First-principles data

Formula, Case, Theory, Remark, Electric quadrupole coupling constant C_Q of the O-17 nucleus [MHz]
a-InGaZnO4 (cooling rate 3 K/ps), "O atom (bonded to 2 In and 2 Zn; 3.72 Å from the defect) at interstitial H (charge -1; as H on metal; nearest metals Ga at 1.7 Å, Zn at 1.8 Å, Ga at 2.5 Å, In at 2.9 Å and In at 3.2 Å)", LAK on r2SCAN geometries, such values missed their lab check; a learned potential made the glass; usually not the lowest form at this charge, -2.70